Simulation summary

Formula, Space group, System, Method, Remark, Magnetic moment per atom [Bohr magnetons per atom], expt.
CoPt3Ni4, Imm2, "+2% biaxial strain in the (100) plane, other dimensions held", DFT (PBEsol), -, 0.74, -
C15 YCo2, -, -, MGGAC, -, 0.62, "YCo2 (amorphous): saturation moment per atom 1.07 μB (approximate, moment per Co atom)"
LaNiO6Br, P312, -, BLYP, not the ground state, 0.00, -
Mn3PtNi2, Cmmm, -, SCAN, not the ground state, 2.27, -